Calculated properties

Compound; Space group; Case; Theory; Substitution energy [eV]
Ca2RhIn3; R-3m; Ti substituting for Ca, 1 in 8; r2SCAN+D3(BJ); 1.66
ScTiIrCo; F-43m; W substituting for Ti, 1 in 8; r2SCAN; 1.89